Computed values

Crystal & System & Theory & Remark & Projectile position along the inward surface normal, with the highest host atom as zero [Å] \\
\hline
F/Si(100) at a coverage of 13.5 atoms/nm² (starting from the clean p(2×2) buckled-dimer surface) & one impact of a neutral 25 eV H atom, incident along the normal, on a line that passes 0.72 Å from F 1.0 Å above the top and 1.81 Å from Si 0.2 Å below the top, slab at 0 K, at the moment of the greatest force on the projectile & r2SCAN molecular dynamics & the slab is thin for this impact; one trajectory, not a mean & 4.37 \\